Al1 As4 Ga1 In2 in P3m1, substitutional germanium on the indium site (GeIn) (site 1 of 2), on 1 of 8 sublattice sites by PBEsol -> substitution energy 0.77 eV